Simulation summary

Q: What does r²SCAN with HSE06's shift give for amorphous B66P19Al15 oxide (remark: a learned potential made the glass)?
A: The calculated Tauc optical gap is 7.59 eV and the RI at 633 nm is 1.488.